First-principles data

BEEF-vdW predicts that CsKSbH (P3m1, No. 156) has an elastic constant C11 of 16.41 GPa, an elastic constant C12 of 6.79 GPa, an elastic constant C13 of 2.09 GPa, an elastic constant C33 of 10.25 GPa and an elastic constant C44 of 0.84 GPa.
PET-MAD-S 1.6 (machine-learned potential) predicts that Ta2ZrC2Si (I4mm) (remark: doubtful: the cell is unstable against strain in DFT) has an elastic constant C11 of 384.3 GPa, an elastic constant C12 of 154.5 GPa, an elastic constant C13 of 97.01 GPa, an elastic constant C33 of 184.5 GPa and an elastic constant C44 of -63.90 GPa.
DFT-PBEsol gives TiRhCu (I4mm) (remark: doubtful: the cell is unstable against strain in DFT) an elastic constant C11 of 203.2 GPa, an elastic constant C12 of 220.2 GPa, an elastic constant C13 of 144.3 GPa, an elastic constant C33 of 289.7 GPa and an elastic constant C44 of 85.76 GPa.
DFT-PBEsol predicts that Al2MoVN4 (P3m1, No. 156) (remark: doubtful: the cell is unstable against strain in DFT) has an elastic constant C11 of 464.6 GPa, an elastic constant C12 of 233.9 GPa, an elastic constant C13 of 109.9 GPa, an elastic constant C33 of 774.5 GPa and an elastic constant C44 of -1085 GPa.
MACE-MPA-0 (machine-learned potential) gives TiIrRhGa (F-43m, No. 216) (remark: doubtful: the cell is unstable against strain in DFT) an elastic constant C11 of 215.9 GPa, an elastic constant C12 of 220.7 GPa and an elastic constant C44 of 100.7 GPa.
DFT-PBEsol gives PdIn2 (R-3m, No. 166) (remark: doubtful: the cell is unstable against strain in DFT) an elastic constant C11 of 77.38 GPa, an elastic constant C12 of 68.39 GPa, an elastic constant C13 of 65.12 GPa, an elastic constant C33 of 139.2 GPa and an elastic constant C44 of -18.30 GPa.
PET-OMAD-S (machine-learned potential) predicts that LiRbTe (F-43m, No. 216) (remark: doubtful: the cell is unstable against strain in DFT) has an elastic constant C11 of 24.94 GPa, an elastic constant C12 of 11.56 GPa and an elastic constant C44 of -24.93 GPa.
PET-OMAD-S (machine-learned potential) predicts that HfHgSe2 (R-3m) has an elastic constant C11 of 62.48 GPa, an elastic constant C12 of 10.55 GPa, an elastic constant C13 of 1.91 GPa, an elastic constant C33 of 29.15 GPa and an elastic constant C44 of -0.14 GPa.
PET-OMat-S (machine-learned potential) predicts that BaZn2Si2 (P-3m1) (remark: doubtful: the cell is unstable against strain in DFT) has an elastic constant C11 of 72.98 GPa, an elastic constant C12 of 26.00 GPa, an elastic constant C13 of 34.41 GPa, an elastic constant C33 of 80.04 GPa and an elastic constant C44 of -10.48 GPa.
HSEsol predicts that Ti2Zn (P-62m, No. 189) (remark: doubtful: the cell is unstable against strain in DFT) has an elastic constant C11 of 50.24 GPa, an elastic constant C12 of 154.7 GPa, an elastic constant C13 of 127.1 GPa, an elastic constant C33 of 148.1 GPa and an elastic constant C44 of 50.76 GPa.
MACE-MPA-0 (machine-learned potential) predicts that AuCuGa (P3m1) has an elastic constant C11 of 141.0 GPa, an elastic constant C12 of 85.94 GPa, an elastic constant C13 of 71.60 GPa, an elastic constant C33 of 132.9 GPa and an elastic constant C44 of 7.21 GPa.
PET-OMat-S (machine-learned potential) predicts that LaSc2In3 (P4/mmm, No. 123) has an elastic constant C11 of 55.11 GPa, an elastic constant C12 of 61.97 GPa, an elastic constant C13 of 53.56 GPa, an elastic constant C33 of 74.28 GPa and an elastic constant C44 of 50.79 GPa.
PET-OMat-S (machine-learned potential) predicts that NiAu3In2 (P-3m1, No. 164) has an elastic constant C11 of 125.3 GPa, an elastic constant C12 of 106.3 GPa, an elastic constant C13 of 74.47 GPa, an elastic constant C33 of 155.2 GPa and an elastic constant C44 of 3.14 GPa.
MACE-MPA-0+D3(BJ) (machine-learned potential) gives AgCdPO4 (I-4, No. 82) an elastic constant C11 of 75.12 GPa, an elastic constant C12 of 76.50 GPa, an elastic constant C13 of 53.59 GPa, an elastic constant C33 of 45.86 GPa and an elastic constant C44 of 8.58 GPa.
PET-MAD-S 1.6 (machine-learned potential) predicts that Tl2SrSnTe4 (I-42m, No. 121) has an elastic constant C11 of 32.91 GPa, an elastic constant C12 of 9.35 GPa, an elastic constant C13 of 14.64 GPa, an elastic constant C33 of 45.94 GPa and an elastic constant C44 of -2.42 GPa.
MACE-MPA-0+D3(BJ) (machine-learned potential) predicts that tetragonal LiYO2 (I41/amd, No. 141) (remark: doubtful: it relaxed to a cell whose proportions differ from the given one's by over 8%) has an elastic constant C11 of 34.40 GPa, an elastic constant C12 of 338.4 GPa, an elastic constant C13 of 57.48 GPa, an elastic constant C33 of 60.77 GPa and an elastic constant C44 of 64.06 GPa.